Crystal, Space group, Method, Result
Al3 Ca2 O6, "I4̄3m, cubic", DFT (PBEsol), PBEsol orientation-averaged coefficient of linear thermal expansion α at room temperature in the full quasiharmonic approximation 4.2 ppm/°C; absolute ratio of negative- to positive-Grüneisen mode contributions to thermal expansion at room temperature (PBEsol) 30 %
C1 Ta3 V3, "Fd3̄m, cubic", DFT (PBEsol), PBEsol orientation-averaged coefficient of linear thermal expansion α at room temperature in the full quasiharmonic approximation 5.1 ppm/°C; absolute ratio of negative- to positive-Grüneisen mode contributions to thermal expansion at room temperature (PBEsol) 0.00 %
Ni1 Zn2, "Cmcm, orthorhombic", DFT (PBEsol), "PBEsol orientation-averaged coefficient of linear thermal expansion α at room temperature in the full quasiharmonic approximation 17.4 ppm/°C; absolute ratio of negative- to positive-Grüneisen mode contributions to thermal expansion at room temperature (PBEsol) 0.00 %; minimum principal thermal expansion coefficient at room temperature (PBEsol) 7.4 ppm/°C; CLTE along the direction of greatest expansion (PBEsol, 300 K) 20.6 ppm/°C"